DFT results

A neutral Bi atom on Ge's site in Ge(001)-(2×1)-Cl surface (1.28 nm² surface cell) was studied in RPBE//r2SCAN+rVV10 (remark: r2SCAN+rVV10 missed its lab check), where its second-layer (first subsurface layer) segregation energy, referenced to the ninth layer, negative if favourable equals -0.29 eV, its ΔE_seg (L9 → L3, trough site between dimer rows), <0 favourable equals -0.17 eV, its segregation energy from layer 9 to layer 3 (beneath a dimer row), negative if favorable equals -0.22 eV, its layer-9-to-layer-4 segregation energy, inter-row position, negative values favour segregation equals -0.19 eV, its segregation energy to the 4th atomic layer from the 9th, under a dimer row (negative = energetically favored) equals -0.09 eV and its ΔE_seg (L9 → L6), <0 favourable equals -0.12 eV. A neutral Bi atom on Si's site in clean Si(001)-2×1, with its top layer of P (2.36 nm² cell) was studied in r2SCAN+rVV10 (remark: this method missed its lab check), where its second-layer (first subsurface layer) segregation energy, referenced to the ninth layer, negative if favourable equals -1.04 eV, its ΔE_seg (L9 → L3, trough site between dimer rows), <0 favourable equals -0.51 eV, its layer-9-to-layer-4 segregation energy, inter-row position, negative values favour segregation equals -0.33 eV, its segregation energy to the 4th atomic layer from the 9th, under a dimer row (negative = energetically favored) equals 0.27 eV and its ΔE_seg (L9 → L6), <0 favourable equals -0.02 eV.